Simulation summary

Within PBE, a sheet of Sn4SeS7 is found to have an electron effective mass m* of 0.37 m_e.
Within PBE, a nanosheet of GeO is found to have an electron effective mass m* of 0.73 m_e.
Ca<sub>2</sub>TiPtO<sub>6</sub> in C2/m, no. 12 was studied in PBEsol, where its electron effective mass m* equals 0.83 m_e.
Within r2SCAN, cubic Cs<sub>3</sub>Sb is found to have an electron effective mass m* of 0.19 m_e.
Within PBE, ordered Sc<sub>0.6</sub>In<sub>0.4</sub>N in R-3m, no. 166 (at 8 GPa) is found to have an electron effective mass m* of 0.62 m_e.
Ca<sub>2</sub>AsCl in P3m1, no. 156 was studied in LDA, where its electron effective mass m* equals 0.31 m_e.
RbKSe3 in Cmc21 (on the lattice of RbKS3) was studied in r2SCAN, where its electron effective mass m* equals 0.48 m_e.
Within PBEsol, Li<sub>4</sub>TiCO<sub>6</sub> in C2, no. 5 (-3% biaxial strain in the (001) plane, other dimensions held) (remark: doubtful) is found to have an electron effective mass m* of 2.41 m_e.